Computed values

We ran r2SCAN meta-GGA on Ag2O8Sr5 [#139] and found that its incompressibility is 99 GPa.
When monoclinic Ba2CoO7Si2 is calculated with r2SCAN+U, the incompressibility is 83 GPa.
When Al10Fe2Tb [#63] is calculated with r2SCAN meta-GGA, the incompressibility is 103 GPa.
When Ca3CuSn3 [#12] is calculated with r2SCAN meta-GGA, the incompressibility is 48 GPa.
When Ba4Pd [I4/mmm] is calculated with r2SCAN+rVV10, the incompressibility is 12 GPa.
We ran r2SCAN meta-GGA on V3P2 [P4/m] and found that its incompressibility is 158 GPa.
We ran r2SCAN meta-GGA on MgSn3Sr3 [#12] and found that its incompressibility is 37 GPa.
When FeHf5Mn4 [#123] is calculated with r2SCAN meta-GGA, the incompressibility is 94 GPa.